Calculated properties

revTPSS run on LiLa2AuO2Te2 (space group P-4m2) (remark: doubtful: it includes the strain energy of another functional's geometry) finished: E_f = -2.09 eV per atom
SCAN+rVV10 run on Ag3Ti (space group P63/mmc) finished: E_f = 0.10 eV per atom